Computed values

Within rev-vdW-DF2//r2SCAN+rVV10, MoOCl4 adsorbed on a full inhibitor layer of butylphosphonic acid (bound by BuPO3H2 → PC4H10O3* + ½ H2; 5.9 per nm²) on bare Mo(110) (1.54 nm² cell) (remark: not checked against measurements; the adsorbed precursor is ionized, so this holds only at about one per cell) is found to have a molecular adsorption energy (negative if bound) of -1.63 eV.